HfO<sub>2</sub>/In-terminated InAs(001), O atom (bonded to 3 Hf at 2.00 to 2.10 Å; 5.9 Å into the amorphous HfO2 from the interface) in a stack; HSE06 ΔSCF (remark: atoms' shifts narrowly missed their lab check; one small model of the interface); O 1s BE shift (reference: mean peak position inside the amorphous HfO<sub>2</sub> film) 0.20 eV
Cu2O(100) with 5.6 bridging OH per nm² (a model of copper's native oxide), reaction RuCp2 → C10H9Ru* + H* (by C-H scission; RuCp2 = bis(cyclopentadienyl)ruthenium), 1.43 nm² cell, gas at 10 Pa; transition-state theory on rev-vdW-DF2//r2SCAN+rVV10 (remark: this method missed its lab check on sticking probabilities; a by-product's leaving isn't counted; a higher saddle may lie on the way; the product can fall back, so it assumes a further step that takes 1 s); common logarithm of the net per-site reaction rate in s⁻¹ at 150 °C, competition from other reactions ignored -9.5; common logarithm of the net per-site reaction rate in s⁻¹ at 250 °C, competition from other reactions ignored -7.6; common logarithm of the net per-site reaction rate in s⁻¹ at 350 °C, competition from other reactions ignored -7.5; common logarithm of the net per-site reaction rate in s⁻¹ at 450 °C, competition from other reactions ignored -8.1